Q: What does DFT-LDA give for a freestanding sheet of In1 Sb1 Se1 Te2 (remark: doubtful)?
A: The electron affinity is 4.6 eV.

Task: estimate the HSEsol result for a freestanding sheet of Ga2 S3 Sb2 Te3 (in the unit cell of Sc2Sb2S3Te3) (remark: doubtful).
Answer: electron affinity 4.6 eV

Task: estimate the r2SCAN meta-GGA result for a freestanding sheet of GeSb2Te4 (GST-124).
Answer: electron affinity 4.2 eV

Q: What does PBE0@PBE give for a freestanding sheet of WSe2 (tungsten(IV) selenide)?
A: The electron affinity is 2.8 eV.